{"formula": "gas-phase oxidative addition Ru(CH3)Cp(CO) + CH3OH → RuH(CH3O)(CH3)Cp(CO)", "xc": "ωB97X-D3(BJ)", "remark": "the path may end in a higher isomer of the product", "distance in the product between the formerly bonded O and H atoms [Å]": 3.29, "O–H Mayer bond order in the product (broken bond)": 0.00, "length of the newly formed Ru–O bond in the product [Å]": 2.03, "Mayer bond index for the Ru-O bond formed in the product": 0.74, "length of the newly formed Ru–H bond in the product [Å]": 1.56, "Mayer bond index for the Ru-H bond formed in the product": 0.77}
{"formula": "gas-phase oxidative addition NbCp(CO)3 + H2O → NbHCp(OH)(CO)3", "xc": "ωB97X-D3(BJ)", "distance in the product between the formerly bonded O and H atoms [Å]": 2.48, "O–H Mayer bond order in the product (broken bond)": 0.00, "length of the newly formed Nb–O bond in the product [Å]": 2.03, "Mayer bond index for the Nb-O bond formed in the product": 0.91, "length of the newly formed Nb–H bond in the product [Å]": 1.80, "Mayer bond index for the Nb-H bond formed in the product": 0.91}
{"formula": "reactant complex of the gas-phase oxidative addition Rh(acac)(cod) + CH3OH → RhH(CH3O)(acac)(cod)", "case": "singlet; acac: acetylacetonate, cod: 1,5-cyclooctadiene", "xc": "ωB97X-D3(BJ)", "O–H distance (bond broken in the reaction) [Å]": 0.97, "oxygen-hydrogen bond order from Mayer analysis for the bond that the reaction breaks": 0.94, "r_Rh–O (bond formed during the reaction) [Å]": 3.85, "rhodium-oxygen bond order from Mayer analysis for the bond that the reaction forms": 0.00, "r_Rh–H (bond formed during the reaction) [Å]": 3.16, "rhodium-hydrogen bond order from Mayer analysis for the bond that the reaction forms": 0.00}
{"formula": "the transition state of the gas-phase oxidative addition MoBr4 + H2O → MoH(OH)Br4", "case": "triplet path", "xc": "ωB97X-D3(BJ)", "r(O–H) for the bond being broken [Å]": 1.98, "bond order (Mayer) of the O–H bond undergoing cleavage": 0.07, "length of the forming Mo–O bond [Å]": 2.07, "Mayer bond order (MBO) of the Mo–O bond being formed": 0.64, "length of the forming Mo–H bond [Å]": 1.66, "Mayer bond order (MBO) of the Mo–H bond being formed": 0.79}